Simulation summary

| Crystal | Space group | Functional | Enthalpy of formation [eV/atom] |
|---|---|---|---|
| Ba₂FeSnO₆ | Fm3̄m | r2SCAN+U | -2.3 |